zinc blende ZnO with Li on 25% of the cation sites and In on 25% of the cation sites, stress-free, one quasi-random Zn24Li12In12O48 cell by r2SCAN+rVV10 -> volume per cation site 24.40 Å³
Pca2_1 Hf0.5Zr0.5O2:(Al,Ti) with 6.25% Al and 3.12% Ti on the cation sublattice and 1.56% charge-compensating V_O on the O sublattice, stress-free cell, one SQS of composition Zr15Hf14Al2TiO63, uniform +P to -P reversal, polar ↔ spacer layers by r2SCAN+rVV10 -> volume per cation site (at the transition state) 33.18 Å³, computed band gap (at the transition state) 3.5 eV
ZrO2 (polar orthorhombic, Pca2_1) with Mg on 3.12% of cation sites and O-site vacancies of which 1.56% of O sites are compensating and 1.56% uncompensated, fully relaxed, one Zr31MgO62 SQS, lowest unconstrained polarization switching pathway found for 32 f.u. by r2SCAN+rVV10 -> volume per cation site (at the transition state) 33.78 Å³, computed band gap (at the transition state) 1.7 eV
Co-substituted ZnO in the rocksalt structure (Co cation-site fraction 16.7%), stress-free, Zn40Co8O48 SQS supercell, one configuration by r2SCAN+rVV10 -> volume per cation site 19.20 Å³, net spin moment of the cell (from a start with parallel spins) 24 μB